## PtAl2 (Fm-3m), Bi on Al's site, rich limits set by the pure elements or spontaneous vacancies, ignoring other compounds
PBEsol on r2SCAN geometries results
remark: not checked against measurements
solution energy of Bi under Pt-rich conditions, relative to bulk Bi: 0.46 eV
solution energy of Bi under Al-rich conditions, relative to bulk Bi: 1.75 eV

## amorphous In-Zn-O with In:Zn = 1:5, Zn atom (bonded to 4 O; 2.92 Å from the defect) at interstitial H (charge +1; as a hydroxyl; nearest metals Zn at 2.3 Å, Zn at 2.3 Å, Zn at 2.6 Å, Zn at 2.6 Å and Zn at 2.7 Å)
r2SCAN meta-GGA results
remark: such values missed their lab check; a learned potential made the glass
C_Q(⁶⁷Zn): 33.9 MHz
ηQ: 0.59

## SiGe (F-43m) at 6.25% Mn occupancy of the Si site (1.5×10²¹ Mn atoms per cm³), ordered alloy, periodic array of neutral dopants, at the undoped r2SCAN lattice, no spin-orbit coupling
r2SCAN meta-GGA results
remark: not checked against measurements; its carriers are neither clearly free nor bound
magnetic moment per dopant atom: 3 μB
magnetic moment of the manganese atom: 3.69 μB
magnetic moment on the ligands of Mn: -0.46 μB

## Si–N bond-breaking reaction of Si(NHSiH3)(NH2)2-NHSiH3 (a cluster representing silicon nitride) with HF and HCl in water, 3 further explicit waters, etchant at 1 mol/L, its parts already together, an alternative to the lowest path found, associative path
r2SCAN-D4/SMD//B3LYP-D4 results
remark: this method missed its lab check; ωB97M-V's Si-N barriers are far below those from measured etch rates
maximum Gibbs energy rise from the reactants or any minimum to a later transition state at 25 °C: 33.0 kJ mol⁻¹